Calculated properties

Compound	Space group	Theory	Result
Cu1 Se3 Sn1 Y1	P21/m	DFT-r2SCAN	number of 4d electrons per yttrium atom in filled states 1.9; number of 3d electrons per copper atom in filled states 9.8; band center ε_3d − E_VBM of occupied Cu states -2.06 eV; number of 5s electrons per tin atom in filled states 1.9; band center ε_5s − E_VBM of occupied Sn states -6.01 eV; number of 5p electrons per tin atom in filled states 1.5
C40H20F10O6	P-1	r2SCAN+rVV10	number of 2p electrons per carbon atom in filled states 2.6; band center ε_2p − E_VBM of occupied C states -5.56 eV; number of 1s electrons per hydrogen atom in filled states 0.7; band center ε_1s − E_VBM of occupied H states -6.00 eV; number of 2p electrons per oxygen atom in filled states 4.3; band center ε_2p − E_VBM of occupied O states -4.57 eV
Ca1 Cr1 N4 Nb2	Cmcm	DFT-r2SCAN	number of 3d electrons per chromium atom in filled states 4.6; centroid of the occupied Cr 3d PDOS (E_F = 0) -3.54 eV; number of 4d electrons per niobium atom in filled states 3.4; centroid of the occupied Nb 4d PDOS (E_F = 0) -4.27 eV; number of 2p electrons per nitrogen atom in filled states 4.2; centroid of the occupied N 2p PDOS (E_F = 0) -5.30 eV
Cr1 N1	I41md	DFT-r2SCAN	number of 3d electrons per chromium atom in filled states 4.6; centroid of the occupied Cr 3d PDOS (E_F = 0) -3.32 eV; number of 2p electrons per nitrogen atom in filled states 4.0; centroid of the occupied N 2p PDOS (E_F = 0) -5.70 eV